Simulation summary

r2SCAN predicts that interstitial H next to interstitial O in hexagonal La2O3 in P-3m1 (charge +1, at a 6-fold site of O, C1 symmetry, atom: the defect's O, with 1 O and 4 La as neighbours) has an on-site force constant along the stiffest axis (all other atoms fixed) of 25.9 eV/Å², a second-largest eigenvalue of the single-atom Hessian (all other atoms frozen) of 8.35 eV/Å² and a self-force constant along the softest principal axis with the rest of the lattice frozen of 4.77 eV/Å².
r2SCAN predicts that N on O's site next to Si on Hf's site in HfO2 in Pca21 (charge -1, at a 4-fold site of O, C1 symmetry, atom: the defect's Si, with 3 O and 1 N as neighbours) (remark: the structure may be metastable in r2SCAN) has an on-site force constant along the stiffest axis (all other atoms fixed) of 37.3 eV/Å², a second-largest eigenvalue of the single-atom Hessian (all other atoms frozen) of 32.0 eV/Å² and a self-force constant along the softest principal axis with the rest of the lattice frozen of 26.3 eV/Å².
r2SCAN gives Si on Ga's site next to Zn on Ga's site in CuAu-I ordered InGaAs2 in P-4m2 (In and Ga in alternate (001) planes (the real alloy is mostly random), charge 0, Cs symmetry, atom: the defect's Si, with 4 As as neighbours) an on-site force constant along the stiffest axis (all other atoms fixed) of 11.8 eV/Å², a second-largest eigenvalue of the single-atom Hessian (all other atoms frozen) of 10.5 eV/Å² and a self-force constant along the softest principal axis with the rest of the lattice frozen of 10.4 eV/Å².
r2SCAN predicts that a vacancy–boron defect pair (V_Ga–B_Ga) in gallium nitride (charge 0, C1 symmetry, atom: the defect's B, with 4 N as neighbours) (remark: the ground state's spin is unsure) has an on-site force constant along the stiffest axis (all other atoms fixed) of 18.9 eV/Å², a second-largest eigenvalue of the single-atom Hessian (all other atoms frozen) of 15.8 eV/Å² and a self-force constant along the softest principal axis with the rest of the lattice frozen of 14.3 eV/Å².
r2SCAN gives a silicon–sodium defect pair (Si_Zn–Na_Zn) in zinc oxide (charge +1, C1 symmetry, atom: the defect's Si, with 4 O as neighbours) an on-site force constant along the stiffest axis (all other atoms fixed) of 43.9 eV/Å², a second-largest eigenvalue of the single-atom Hessian (all other atoms frozen) of 38.3 eV/Å² and a self-force constant along the softest principal axis with the rest of the lattice frozen of 37.5 eV/Å².
r2SCAN gives an oxygen–magnesium defect pair (O_C–Mg_C) in carbon in Fd-3m (charge 0, C1 but nearly Cs symmetry, atom: the defect's O, with 2 C and 1 Mg as neighbours) (remark: the ground state's spin is unsure; a nearby empty level may soften the modes too much) an on-site force constant along the stiffest axis (all other atoms fixed) of 49.0 eV/Å², a second-largest eigenvalue of the single-atom Hessian (all other atoms frozen) of 37.5 eV/Å² and a self-force constant along the softest principal axis with the rest of the lattice frozen of 18.8 eV/Å².
r2SCAN predicts that a nitrogen–nitrogen defect pair (N_O–N_O) in cassiterite (tin dioxide) (charge -1, Cs but nearly C2h symmetry, atom: the defect's N with the shorter distance to its nearest Sn, with 3 Sn as neighbours) has an on-site force constant along the stiffest axis (all other atoms fixed) of 32.4 eV/Å², a second-largest eigenvalue of the single-atom Hessian (all other atoms frozen) of 21.2 eV/Å² and a self-force constant along the softest principal axis with the rest of the lattice frozen of 4.11 eV/Å².
r2SCAN gives aluminum incorporated on the scandium sublattice in bixbyite scandium oxide (charge -1, C1 but nearly S6 symmetry, atom: the defect's Al, with 6 O as neighbours) an on-site force constant along the stiffest axis (all other atoms fixed) of 16.9 eV/Å², a second-largest eigenvalue of the single-atom Hessian (all other atoms frozen) of 13.8 eV/Å² and a self-force constant along the softest principal axis with the rest of the lattice frozen of 11.3 eV/Å².
r2SCAN gives a silicon–gallium defect pair (Si_Al–Ga_Al) in θ-alumina (charge -1, C1 symmetry, atom: the defect's Si, with 4 O and 1 Ga as neighbours) an on-site force constant along the stiffest axis (all other atoms fixed) of 38.5 eV/Å², a second-largest eigenvalue of the single-atom Hessian (all other atoms frozen) of 25.1 eV/Å² and a self-force constant along the softest principal axis with the rest of the lattice frozen of 22.5 eV/Å².